Calculated properties

crystal & symmetry & functional & result \\
\hline
Ba$_{2}$LaTe$_{3}$ & C2/m & r2SCAN+rVV10 & states at Fermi level with spin-orbit coupling 0.39 per eV per atom \\
Sc$_{2}$HfNi$_{4}$Ge$_{2}$Si$_{2}$ & Immm & r²SCAN & states at Fermi level with spin-orbit coupling 0.54 per eV per atom \\
Sr$_{2}$Au$_{7}$Sn & P-4m2 & r²SCAN & states at Fermi level with spin-orbit coupling 0.30 per eV per atom \\
HgV$_{2}$Te$_{4}$ & C2/m & r2SCAN+rVV10 & states at Fermi level with spin-orbit coupling 0.41 per eV per atom \\
ordered Ni$_{2}$Sb$_{0.5}$As$_{0.5}$ & Imma & r²SCAN & states at Fermi level with spin-orbit coupling 0.62 per eV per atom \\
Sr2FeSnO6 & Fm-3m & r2SCAN+U & states at Fermi level with spin-orbit coupling 0.15 per eV per atom \\
Au$_{4}$InSb$_{3}$ & Cmmm & r²SCAN & states at Fermi level with spin-orbit coupling 0.43 per eV per atom \\
Ba$_{4}$AuBi$_{2}$ & R-3m & r2SCAN+rVV10 & states at Fermi level with spin-orbit coupling 0.74 per eV per atom \\
Ca$_{2}$Pt$_{2}$O$_{7}$ & Fd-3m & r²SCAN & states at Fermi level with spin-orbit coupling 0.52 per eV per atom; cohesive energy with spin-orbit coupling 4.74 eV/atom \\
In6SnBi4 & P-6m2 & r2SCAN+rVV10 & states at Fermi level with spin-orbit coupling 0.46 per eV per atom \\
Ti$_{4}$AuAlN$_{2}$ & P-6m2 & r²SCAN & states at Fermi level with spin-orbit coupling 0.49 per eV per atom \\
Ba$_{2}$Pt$_{4}$AuGe$_{3}$ & P-4m2 & r²SCAN & states at Fermi level with spin-orbit coupling 0.51 per eV per atom \\